First-principles data

vdW-DF-cx run on CoIr₂Mo (#139) finished: net spin moment = 0.27 μB/atom
hybrid DFT (HSE06) run on CoNa₂O₄Sr (#82) finished: net spin moment = 0.38 μB/atom
hybrid DFT (HSE06) run on Ba₄CrCuF₁₂ (#12) finished: net spin moment = 0.17 μB/atom
hybrid DFT (HSE06) run on Mn₂NPY (100) (#63), slab thickness = 3.6 Å finished: net spin moment = 1.80 μB/atom
mTASK run on rocksalt PuSb (001), slab thickness = 6.1 Å finished: net spin moment = 2.51 μB/atom
DFT (r2SCAN) run on Cl₆Cs₂MnTl, (110)-oriented slab, thickness t ≈ 8 Å (ordered-cell indices) finished: net spin moment = 0.40 μB/atom
DFT (r2SCAN) run on Fe₂O₆Y (#162) finished: net spin moment = 0.56 μB/atom
vdW-DF-C09 run on Co₃Ni₂Rh (11-20) (#156), slab thickness = 7.6 Å finished: net spin moment = 1.16 μB/atom
DFT (LDA) run on CoHfRuZr (110) (#216), slab thickness = 4.5 Å finished: net spin moment = 0.00 μB/atom
r2SCAN+rVV10 run on Br₆Mn₂Pb (#12), two-dimensional structure, layer number N = 1 finished: net spin moment = 1.11 μB/atom
HISS run on Co₃IrNi₂ (11-20) (#156), slab thickness = 6.4 Å (remark: doubtful: the run may have ended in a false, metastable or unconverged electronic or spin state) finished: net spin moment = 1.39 μB/atom
DFT (LDA) run on Co₄Ga₃Ge (110) (#123), slab thickness = 4.0 Å finished: net spin moment = 0.15 μB/atom
HISS run on Gd₂O₃, (11-20)-oriented slab, ca. 7 Å thick, outermost gadolinium exchanged for gallium finished: net spin moment = 1.40 μB/atom
DFT-PBEsol run on Al₂Co₂IrPtTi₂ (#115) finished: net spin moment = 0.30 μB/atom
DFT (r2SCAN) run on Co₅Fe (10-10) (#189), slab thickness = 14.8 Å finished: net spin moment = 1.91 μB/atom
PBEsol+SOC run on O₄TiV (#109) finished: net spin moment = 0.17 μB/atom
HISS run on F₂NpO₂ (#166), two-dimensional structure, 3-layer finished: net spin moment = 0.20 μB/atom
DFT (r2SCAN) run on Bi₂Br₂MgMnS₄ (#12) (remark: not the ground state) finished: net spin moment = 0.50 μB/atom
HSE12 run on Co2Ni7 (P-31m) finished: net spin moment = 1.13 μB/atom
DFT-PBEsol run on RhCoNiAl3 (P4mm), (110) surface, 6.2 Å film finished: net spin moment = 0.01 μB/atom
DFT-PBEsol run on CoLaNiP₂, (100)-oriented slab, ca. 8 Å thick, outermost lanthanum exchanged for gadolinium finished: net spin moment = 0.72 μB/atom
hybrid DFT (HSE06) run on CuMnPt₃ (#63) (remark: not the ground state) finished: net spin moment = 0.95 μB/atom
DFT (r2SCAN) run on AsFe₄O₁₁P (#1) (remark: not the ground state) finished: net spin moment = 1.18 μB/atom
DFT-PBEsol run on Au₁₂CrMo₂ (#87) finished: net spin moment = 0.46 μB/atom
hybrid DFT (HSE06) run on O₁₆Ti₅V₃ (#1) finished: net spin moment = 0.12 μB/atom
hybrid DFT (HSE06) run on MnVSb2O8 (Cmmm), (010) surface, 9.8 Å film finished: net spin moment = 0.50 μB/atom
BEEF-vdW run on Co6BSnPb (F-43m) finished: net spin moment = 0.36 μB/atom
DFT-PBEsol run on Mo2Ru3Ni (P-6m2) finished: net spin moment = 0.03 μB/atom
hybrid DFT (HSE06) run on D019 Co₃Pt (0001), slab thickness = 4.1 Å finished: net spin moment = 1.71 μB/atom
hybrid DFT (HSE06) run on PTeU (100) (#139), slab thickness = 6.0 Å finished: net spin moment = 0.64 μB/atom
LDA+U run on Br₃Pu (#63), two-dimensional structure, layer number N = 1 finished: net spin moment = 1.25 μB/atom
PBEsol+D3(BJ)+U run on GdOCl (P4/nmm), (100) surface, 9.7 Å film finished: net spin moment = 2.33 μB/atom